With r2SCAN+rVV10, we obtain for RuGe2 (space group No. 12) (+1% uniaxial deformation along [100]) a calculated E_gap of 0.0 eV.